Simulation summary

Q: What does HSE06 give for a Ti substitutional on Np ($\mathrm{Ti_{Np}}$) in Th3P4-type Np$_{3}$As$_{4}$ (8.33% Ti-doped)?
A: The density of states within about 0.4 eV of the Fermi level is 0.361 states/eV per atom, the spin polarisation near the Fermi level is 19.25 %, the net spin moment of the cell is 34.49 μB and the largest spin moment on one atom is 3.316 μB.

Task: estimate the PBEsol result for a neutral vacant O site ($\mathrm{Va_{O}}$) (3-fold site) in VNbO$_{4}$ [C2/c] (supercell size: 24 atoms) (remark: doubtful: the moment doesn't fit the electron count, so bands are partly filled on this k-mesh).
Answer: density of states within about 0.4 eV of the Fermi level 0.448 states/eV per atom, spin polarisation near the Fermi level 43.48 %, net spin moment of the cell 7.28 μB and largest spin moment on one atom 1.426 μB

Task: estimate the r2SCAN+SOC result for Zr$_{6}$CoIn$_{2}$ [P-62m].
Answer: density of states within about 0.4 eV of the Fermi level 1.070 states/eV per atom

Task: estimate the HSE12s result for a W substitutional on Pd ($\mathrm{W_{Pd}}$) in B2 PdAl [Pm-3m] (1/16 substitution).
Answer: density of states within about 0.4 eV of the Fermi level 0.283 states/eV per atom

Q: What does r²SCAN give for a neutral vacant Si site ($\mathrm{Va_{Si}}$) in SrAl$_{3}$Si [I4mm] (supercell size: 45 atoms)?
A: The density of states within about 0.4 eV of the Fermi level is 0.327 states/eV per atom.

Task: estimate the TASK result for Y$_{5}$Bi$_{4}$S [I4/m].
Answer: density of states within about 0.4 eV of the Fermi level 0.229 states/eV per atom

Task: estimate the r²SCAN result for Bi substituting for Ru in Sr3Ru2O7 [Ccce] (1 in 8).
Answer: density of states within about 0.4 eV of the Fermi level 0.236 states/eV per atom, spin polarisation near the Fermi level -74.58 %, net spin moment of the cell 13.14 μB and largest spin moment on one atom 1.294 μB

Q: What does PBEsol give for a neutral Y interstitial in Y2TeSe [P63/mmc] (32-atom cell)?
A: The density of states within about 0.4 eV of the Fermi level is 0.497 states/eV per atom.

Q: What does r2SCAN+rVV10 give for neutral Ge on the Se site ($\mathrm{Ge_{Se}}$) (site 1 of 5) in ordered Sn$_{0.6}$Ge$_{0.4}$Se$_{2}$ [P-3m1] (supercell size: 45 atoms) (remark: doubtful: it relaxed to a cell whose proportions differ from the given one's by over 8%)?
A: The density of states within about 0.4 eV of the Fermi level is 0.257 states/eV per atom.

Task: estimate the PBEsol result for a Si substitutional on Al ($\mathrm{Si_{Al}}$) in CsCl-type CoAl (1/16 substitution).
Answer: density of states within about 0.4 eV of the Fermi level 0.561 states/eV per atom

Q: What does PBEsol give for a neutral P interstitial in Y6As2PTe3 [P-1] (36-atom cell)?
A: The density of states within about 0.4 eV of the Fermi level is 0.318 states/eV per atom.

Task: estimate the r2SCAN+SOC result for Pd2Au16In9 [I4mm] (close pair).
Answer: density of states within about 0.4 eV of the Fermi level 0.314 states/eV per atom

Task: estimate the r2SCAN+rVV10 result for an Au substitutional on Ni ($\mathrm{Au_{Ni}}$) in Ni$_{3}$In [P6$_{3}$/mmc] (1/18 substitution).
Answer: density of states within about 0.4 eV of the Fermi level 0.823 states/eV per atom and largest spin moment on one atom 0.388 μB

Task: estimate the TM result for a Sc substitutional on Ir ($\mathrm{Sc_{Ir}}$) in B2 IrAl [Pm-3m] (12.5% Sc-doped).
Answer: density of states within about 0.4 eV of the Fermi level 0.438 states/eV per atom

Q: What does vdW-DF-cx give for Sr substituting for Ta in Ta2N [P-31m] (1 in 18)?
A: The density of states within about 0.4 eV of the Fermi level is 0.331 states/eV per atom.

Q: What does SOGGA11 give for CoGa$_{4}$Al [I4/mcm]?
A: The density of states within about 0.4 eV of the Fermi level is 0.394 states/eV per atom.